Computed values

| Compound | Space group | System | Theory | Remark | Ionization energy [eV] | experiment |
|---|---|---|---|---|---|---|
| HfSe<sub>6</sub>Zr | - | freestanding sheet | DFT-HSE06 | doubtful | 5.65 | - |
| zabuyelite (lithium carbonate) | C2/c, no. 15 | (001) face, 11.5-Å-thick slab | HSE06@PBE | - | 7.52 | - |
| Pb<sub>2</sub>SeTe(010) slab | Pmc2<sub>1</sub>, no. 26 | 15.0-Å-thick slab | DFT-PBE | - | 3.54 | - |
| beta-NOTa(001) slab | P2<sub>1</sub>/c, no. 14 | 7.7-Å-thick slab | DFT-r2SCAN | - | 7.11 | - |
| galena (lead sulfide) | Fm-3m, no. 225 | (110) face, 10.6-Å-thick slab | DFT-HSE06 | - | 4.61 | PbS (Fm-3m): ionisation energy = 5 eV (photoemission threshold) |
| CrI2 | Cmc21 | sheet, 4 layers | r2SCAN+rVV10 | doubtful | 4.79 | - |
| CdMgTe<sub>2</sub>(11-20) slab | R3m, no. 160 | 6.9-Å-thick slab | DFT-PBEsol | - | 5.48 | - |
| MgV<sub>2</sub>O<sub>6</sub> (magnesium metavanadate) | C2/m, no. 12 | (010) face, 3.5-Å-thick slab | DFT-PBEsol | - | 7.37 | - |
| AlAsGa<sub>3</sub>P<sub>3</sub>(010) slab | Cm, no. 8 | 7.9-Å-thick slab | HSE06@PBE | - | 5.79 | - |
| lonsdaleite-type tin(10-11) slab | - | 8.8 Å layer with hydrogen surface passivation | DFT-PBEsol | - | 4.63 | - |
| AlAsGa<sub>2</sub>Sb<sub>2</sub>(010) slab | Imm2, no. 44 | 6.4-Å-thick slab | PBE+D3(BJ) | - | 4.71 | - |
| BN (boron nitride) | P-6m2, no. 187 | freestanding sheet, 2 ML | DFT-HSE06 | doubtful | 6.62 | - |
| Al<sub>4</sub>AsP<sub>3</sub>(010) slab | Cm, no. 8 | 5.9-Å-thick slab | DFT-HSE06 | - | 6.00 | - |
| Sb3GaSe4Te2 | - | sheet | DFT-r2SCAN | doubtful | 5.06 | - |
| Al2PAs | Cm | (010) surface, 6.0 Å film | DFT-PBE | - | 5.46 | - |
| AlAs<sub>5</sub>Ga<sub>4</sub>(010) slab | Cm, no. 8 | 8.2-Å-thick slab | DFT-PBE | - | 5.06 | - |